First-principles data

PBEsol run on Mg3Ni18Pt2B6 [Immm], close pair finished: shortest Pt···Pt pair distance d_min = 2.570 Å